DFT results

r²SCAN+rVV10 predicts that TlCuHfTe3 (space group P21/m) has a volume per atom of 28.7 Å3/atom. r²SCAN+rVV10 predicts that GeNb2Te4 (space group P-1) (temperature: 300) has a r2SCAN-BTE phonon thermal conductivity at 300 K, maximised over all directions of 13.62 W m-1 K-1, a lattice contribution to the thermal conductivity at 300 K (directional average, single isotope per element, r2SCAN + BTE) of 9.53 W m-1 K-1, a relative weight of four-phonon processes in the scattering of heat-conducting phonons at 300 K (r2SCAN Boltzmann transport) of 2.3 %, a phonon mean-free-path at a normalised accumulated thermal conductivity of 0.5 at 300 K (Peierls–Boltzmann equation, r²SCAN) of 90.9 nm, a BTE-calculated LTC along the a axis at 300 K using r2SCAN of 2.55 W m-1 K-1 and a lattice thermal conductivity along the b axis at 300 K (BTE, r2SCAN) of 12.85 W m-1 K-1. PBEsol predicts that orthorhombic CaN4 (space group Pnma) has a ρ of 2.63 g/cm³, a decomposition energy ΔE_d (compound minus competing phases) of 81 meV atom⁻¹ and a Fermi-level density of states of 0.56 per eV per atom. r2SCAN gives La4Tl3 (space group I4/mmm) (remark: the magnetic order is undecided) a net magnetization of 0.30 μ_B/atom. HSE06 gives tetragonal NaMgSb (space group P4/nmm) a calculated E_g^dir of 1.71 eV. r2SCAN predicts that orthorhombic CsAl(CN2)2 (space group Fdd2) has an elastic shear modulus of 3 GPa and a Young's modulus of 10 GPa. HSE06 with spin-orbit coupling where it matters, averaged at 300 K, over all directions predicts that Zr6TeS17 (space group Pm) (carriers: holes) has a ⟨m_h*⟩ (HSE06) of 0.35 m_0. r²SCAN, for the best-conducting or the mean polarisation gives rhombohedral Ge4Mo3N9 (space group R3m) an interband onset energy (interband ε₂ = 1, best-conducting or average polarisation) of 0.32 eV. r2SCAN predicts that rhombohedral Hf2IrAl3(02-21) surface (space group R-3m) has a work function φ of 4.11 eV. r²SCAN+rVV10 predicts that Rb2PbCl2F2 (space group Pnma) has a bulk elastic modulus of 22 GPa. HSE06 predicts that Rb4Sr3Bi(CO3)4SF3 (space group Pmm2) has a calculated energy band gap of 2.43 eV. r2SCAN gives monoclinic LiNi4O5 (space group C2/m) a bulk elastic modulus of 188 GPa.